Calculated properties

compound & symmetry & case & method & remark & result \\
\hline
Sb₆SSe₃Te₅ & Cm & sheet, 1-layer-thick film & LDA & doubtful & conduction band minimum below the vacuum level 4.73 eV \\
MgSb₂F₈ & C2/m & sheet, 2-layer & N12-SX & - & calculated min. direct gap 6.474 eV \\
Ag2CuAl4 & R3m & In substituting for Al (next to 3 Ag, 6 Al and 3 Cu), 1 in 16 & PBEsol & - & D(E) averaged from about 0.4 eV below to about 0.4 eV above EF 0.344 states/eV per atom \\
ScFeSi & I4/mmm & (100) surface, 3.8 Å thick film & PBEsol+SOC & - & calculated band-gap energy 0.00 eV \\
Mg₂Cd₃HgTe₆ & P3m1 & neutral magnesium vacancy (site 2 of 2), 36-atom cell, chemical potentials of the pure elements & WC & doubtful: it includes the strain energy of another functional's geometry & formation energy E_f 3.92 eV \\
AgSn₂As₃ & Cc & (010) surface, 6.4 Å thick film & HSE06 & - & work function Φ 4.92 eV \\
InSiTe3 & - & neutral In vacancy in a sheet, 30-atom cell & SCAN+rVV10 & doubtful & total spin moment per cell 3 μB \\
Hf4Pd & I4/mmm & - & PBEsol & - & cell volume per atom 20.0 A^3/atom \\